First-principles data

* Cl-substitutional C in freestanding ML BiOCl: rev-vdW-DF2 (remark: one charge is never the lowest in HSE06 (negative U); its spin or shape changed in this method; such values missed their lab check) (-1/-2) defect level above the top of the valence band 1.97 eV, (-1/-2) defect level below the bottom of the conduction band 0.78 eV, ε(-1/-2) − E_vac -5.69 eV
* bare Mo(110), surface Mo atom (bonded to 10 Mo, and to O of the adsorbate; 0.1 Å above the adsorbate-free surface's top heavy atom) beside intact adsorbed H2O, coverage 0.89 per nm²: PBEsol ΔSCF on r2SCAN+rVV10 geometries (remark: at best metastable, as a reacted form is lower) binding energy E_b of the molybdenum 3d5/2 level with respect to the Fermi energy after calibration to one experimental line 227.87 eV, Mo 3d5/2 binding energy shift relative to the substrate peak -0.03 eV
* pristine TiN(100), reaction W(CO)6 → W(CO)5* + CO*, 1.16 nm² supercell: rev-vdW-DF2//r2SCAN+rVV10 (remark: r2SCAN+rVV10 missed its lab check on barriers) activation barrier from the adsorbed state 0.53 eV, transition-state energy relative to the separated reactants -0.61 eV
* P_Sc in Al3Sc(111) (Al/Sc-terminated, site depth 0.2 Å), phosphorus relaxes away from the ideal site: r2SCAN+rVV10 on rescaled rev-vdW-DF2 geometries (remark: the same calculation in rev-vdW-DF2 missed its lab check on pure metals) substitutional incorporation energy (P source: gaseous PH3 minus 3/2 H2, Sc sink: crystalline Sc) 1.82 eV, E_seg (vs. equivalent site 4.9 Å deep, negative when this site is preferred) -1.08 eV
* amorphous In-Ga-Zn oxide (In:Ga:Zn = 1:2:1), O atom (bonded to 1 In, 1 Ga and 1 Zn; 3.70 Å from the defect) at an O vacancy (charge 0; the missing O was bonded to 3 In; nearest metals In at 1.8 Å, In at 2.0 Å, In at 2.6 Å, Ga at 3.4 Å and Ga at 4.0 Å): LAK on r2SCAN geometries (remark: such values missed their lab check; a learned potential made the glass; includes a lasting rearrangement of the glass) ¹⁷O quadrupolar coupling constant C_Q 4.62 MHz
* HfAl3 (I4/mmm), antisite Al on the Hf sublattice, Al3Ti-type structure: PBEsol + dilute-defect thermodynamics with r2SCAN vibrations (remark: not checked against measurements) log₁₀ of the thermal-equilibrium defect concentration per lattice site at 400 °C at exact stoichiometry -12.8, base-10 logarithm of the equilibrium number of defects per lattice site at 400 °C in off-stoichiometric material with 0.2 at.% excess aluminum -2.7, base-10 logarithm of the equilibrium number of defects per lattice site at 400 °C in off-stoichiometric material with 0.2 at.% excess hafnium -19.0
* reaction dmap* → CH3N(CH3)CH2C(CH3)O* + H* on Al/Ni-terminated NiAl(110), dmap: 1-dimethylamino-2-propoxide: optB88-vdW//rev-vdW-DF2 (remark: not checked against measurements) reaction energy at infinite separation of the adsorbed species 0.65 eV
* Si0.5Ge0.5(100)-(2×1), with one H on each dimer atom, tetrakis(dimethylamido)hafnium adsorbed, 1.22 nm² cell: transition-state theory on r2SCAN+rVV10 (remark: not checked against measurements; one random arrangement of the alloy) log10 k_des (k_des in s⁻¹) for desorption of the intact molecule at 150 °C 11.9
* bare AlN(10-10), Cl atom (in CH3AlCl; bonded to Al, and to Al of the surface) of reacted AlMe2Cl (split into CH3AlCl (on Al and N) and CH3 (on Al)), coverage 1.08 per nm²: r2SCAN ΔSCF on r2SCAN+rVV10 geometries (remark: its lab check passed, but had no case like this; other products may be lower) binding energy E_b of the chlorine 2p3/2 level with respect to the vacuum level of the surface without adsorbates (calibrated to one measured line) 204.74 eV
* [Ru(C2H3O2)(H2O)5]⁺ dissolved in water, octahedral, singlet, ligand bound by 1 carboxyl O; ligand, in any protonation state: acetate: B3LYP-D4/C-PCM with no outer waters Ru–O(carboxyl) distance 2.086 angstrom, minimum Ru–O(H2O) bond distance 2.143 angstrom, longest Ru–O(aqua) distance 2.167 angstrom
* dissociation of adsorbed CO2 into CO* and O* on Si-terminated NbSi2(10-12): optB88-vdW//rev-vdW-DF2 (remark: the same calculation in rev-vdW-DF2 missed its lab check) transition-state energy referenced to the vapour-phase reactant -0.46 eV
* amorphous InGaZnO_x (In/Ga/Zn molar ratio 4/2/3), O atom (of a hydroxyl; neighbours Zn at 2.02 Å (which has 4 O), Zn at 2.05 Å (4 O), In at 2.30 Å (6 O); H at 0.993 Å; 0.99 Å from the defect) at interstitial H (charge +1; as a hydroxyl; nearest metals Zn at 2.3 Å, Zn at 2.4 Å, In at 2.7 Å, In at 2.8 Å and Ga at 2.9 Å), broadened by 1 eV, energy scale aligned to the experimental peak of ZnO: r2SCAN with a full core hole (remark: not checked against measurements; a learned potential made the glass; the structure isn't a minimum in HSE06; includes a lasting rearrangement of the glass) height of the only peak in the O K-edge absorption cross-section 1.18 Mb
* wurtzite polymorph of GaN, (0001) epitaxial film, in-plane biaxial strain +1%: r2SCAN+rVV10 average Born effective charge of Ga perpendicular to the c axis 2.65 e, average Born effective charge of Ga along the c axis 2.77 e, average Born effective charge of N perpendicular to the c axis -2.65 e, average Born effective charge of N along the c axis -2.77 e
* appearance of O⁺ from gaseous WOF under electron impact (co-products: WF + 2 e⁻): PBE0-D3(BJ)//ωB97X-D3(BJ) (remark: not checked against measurements) minimum energy thermochemically required for the reaction at 0 K 21.36 eV
* a free-standing (001) film of 6 cation layers cut from polar orthorhombic (Pca21) Hf0.5Zr0.5O2, polar axis c, Hf and Zr in alternate planes, at +1.5% biaxial strain, with 1 × (OH⁻ added on the positive face and H⁺ added on the negative face) per 27 Å² cell: r2SCAN+rVV10 (remark: not checked against measurements) mean Bader charge of the cations in cation layer 1 from the face the polarization points toward 2.63 e, mean Bader charge of the cations in cation layer 2 from the face the polarization points toward 2.67 e, mean Bader charge of the cations in cation layer 3 from the face the polarization points toward 2.68 e, mean Bader charge of the cations in cation layer 4 from the face the polarization points toward 2.67 e, mean Bader charge of the cations in cation layer 5 from the face the polarization points toward 2.67 e, mean Bader charge of the cations in cation layer 6 from the face the polarization points toward 2.62 e
* α-quartz SiO2, Fe diffusing interstitially, path: the lowest for long-range travel along one line, charge +1: DFT-r2SCAN (remark: the supercell may bias an open shell's anisotropy; not checked against measurements) diffusion barrier at -1.5% volume change under isotropic (hydrostatic) strain 0.113 eV, diffusion barrier at +1.5% volume change under isotropic (hydrostatic) strain 0.138 eV, activation energy for migration under -2% biaxial strain in the (001) plane 0.104 eV, activation energy for migration under +2% biaxial strain in the (001) plane 0.159 eV, migration energy at -1% strain under uniaxial stress along [100], most favorable orientation 0.104 eV, migration energy at +1% strain under uniaxial stress along [100], most favorable orientation 0.139 eV